SiMe3(NEt2) adsorbed on amorphous SiO2 with 4.1 OH per nm², adsorbed as the whole molecule, 0.69 per square nanometre | r2SCAN+rVV10 (remark: one small patch, and a learned potential made the glass; the surface is metastable, as it has a lower form; at best metastable, as a reacted form is lower in r2SCAN+rVV10) | length of the shortest O-H···N H-bond, measured from the surface H atom to the acceptor: 1.58 Å | largest-magnitude change in Si-N bond length on adsorption (signed): 0.064 Å | largest-magnitude change in C-N bond length on adsorption (signed): 0.027 Å | largest-magnitude change in Si-C bond length on adsorption (signed): -0.010 Å